Co2TaHf (Fm-3m), spin-unpolarized by r²SCAN => D_calc 13.57 g/cm³, cohesion energy 5.99 eV per atom, N(EF) 1.33 per eV per atom
MoAcBO6 (P21) by HSE => theoretical bandgap energy 5.32 eV
ilmenite-type ZnGeO3 by r²SCAN => r2SCAN-calculated ε_inf 4.01
Cu2SrSiSe4 (Ama2) by HSE => volume per atom 23.6 Å³/atom
K2NiF4-type NiRb2F4 by HSE => theoretical Eg (direct) 6.33 eV
Be2TaC2 (I4/mmm) by r²SCAN => net spin moment 0.00 Bohr magnetons per atom
B1 NaI by r2SCAN+rVV10 => net spin moment 0.00 Bohr magnetons per atom
RbCuGe2S5 (P2221) by r2SCAN+rVV10 => D_calc 3.83 g/cm³, formation energy with respect to competing phases 49 meV atom⁻¹, cohesion energy 3.78 eV per atom